Simulation summary

When O<sub>8</sub>PbRb<sub>2</sub>Se<sub>2</sub> (R-3m) (with the lattice vectors of K<sub>2</sub>PbSe<sub>2</sub>O<sub>8</sub>) is calculated with GGA-PBEsol, the lowest q = 0 optical phonon frequency ν<sub>opt</sub> (minus sign if imaginary) is -30.55 cm^-1, the average ε<sub>∞</sub> is 3.445, the orientationally averaged refractive index in the long-wavelength limit is 1.856 and the optical anisotropy Δn (n<sub>e</sub> − n<sub>o</sub>) is -0.096.